Computed values

HfNF [F-43m], (1 1 0) slab, 9.1 Å thick layer | PBEsol | E_vac − E_CBM 1.9 eV